First-principles data

SCAN gives hexagonal WMoSe$_2$Te$_2$ in P$\bar{6}$m2, no. 187 (remark: doubtful: it includes the strain energy of another functional's geometry) an enthalpy of formation of -0.3 eV atom⁻¹.
PBEsol gives Ag5PS4 in Cmc21 an enthalpy of formation of -0.1 eV atom⁻¹.
PBEsol gives monoclinic CuGaW$_2$O$_8$ in P2, no. 3 an enthalpy of formation of -1.9 eV atom⁻¹.
MACE-MPA-0 (machine-learned potential) gives La3Y3TaNbS14 in P1 an enthalpy of formation of -1.7 eV atom⁻¹.